{"compound": "amorphous Ga-Zn oxide (Ga:Zn = 5:1)", "system": "Ga atom (bonded to 4 O; 3.33 Å from the defect) at an O vacancy holding two H (charge 0; as two H on metals; the missing O was bonded to 2 Ga and 1 Zn; nearest metals Ga at 1.7 Å, Ga at 1.9 Å, Zn at 2.0 Å, Ga at 3.0 Å and Ga at 3.2 Å)", "method": "HSE06 on r²SCAN geometries", "remark": "such values missed their lab check; a learned potential made the glass", "nuclear quadrupole coupling constant C_Q of ⁷¹Ga [MHz]": 22.1}
{"compound": "amorphous oxide with a metal composition of In:Ga:Zn = 1:4:1", "system": "Ga atom (neighbours O at 1.85, 1.89 and 1.93 Å; H at 1.55 Å; nearest metal Zn at 3.10 Å; 1.55 Å from the defect) at an O vacancy holding two H (charge 0; as two H on metals; the missing O was bonded to 2 Ga and 1 Zn; nearest metals Ga at 1.8 Å, Ga at 2.4 Å, Zn at 2.6 Å, Ga at 3.0 Å and Ga at 3.6 Å)", "method": "r2SCAN", "remark": "such values missed their lab check; a learned potential made the glass; includes a lasting rearrangement of the glass", "nuclear quadrupole coupling constant C_Q of ⁷¹Ga [MHz]": -28.6, "asymmetry η_Q of the quadrupole coupling tensor": 0.45}
{"compound": "amorphous In-Ga-Zn oxide (In:Ga:Zn = 1:3:2)", "system": "Ga atom (bonded to 4 O; 3.27 Å from the defect) at an O vacancy (charge +2; the missing O was bonded to 1 In, 2 Ga and 1 Zn; nearest metals In at 2.0 Å, Ga at 2.3 Å, Zn at 2.4 Å, Ga at 2.4 Å and In at 2.7 Å)", "method": "LAK on r²SCAN geometries", "remark": "such values missed their lab check; a learned potential made the glass; includes a lasting rearrangement of the glass", "nuclear quadrupole coupling constant C_Q of ⁷¹Ga [MHz]": -9.9}
{"compound": "amorphous indium gallium oxide with an atomic In:Ga ratio of 1:5", "system": "Ga atom (bonded to 4 O at 1.81 to 1.94 Å), quenched sample no. 5, free of defects", "method": "r²SCAN with semicore states", "remark": "such values missed their lab check; a learned potential made the glass", "nuclear quadrupole coupling constant C_Q of ⁷¹Ga [MHz]": 26.8}